Computed values

Q: What does r²SCAN give for CrHfN (chromium hafnium nitride) in P4/nmm, #129?
A: The net magnetic moment is 0.0 μB/atom.

Q: What does r²SCAN give for LaY6Pd3 intermetallic in Cmc21, #36?
A: The net magnetic moment is 0.0 μB/atom.

Q: What does r²SCAN give for Ni8Rh6Zn intermetallic in P-1, #2?
A: The net magnetic moment is 0.8 μB/atom.

Task: estimate the r²SCAN result for Sr3CaMg intermetallic in C2/m, #12.
Answer: net magnetic moment 0.0 μB/atom

Task: estimate the r²SCAN result for VRh2Pt3 in Fddd.
Answer: net magnetic moment 0.1 μB/atom

Task: estimate the r²SCAN result for CaFe6Ga6 in Immm.
Answer: net magnetic moment 0.0 μB/atom

Task: estimate the r²SCAN result for Ce2AcPt4 in Immm.
Answer: net magnetic moment 0.0 μB/atom

Q: What does r²SCAN give for ordered Ba0.5Sr0.5 in P63/mmc, #194?
A: The net magnetic moment is 0.0 μB/atom.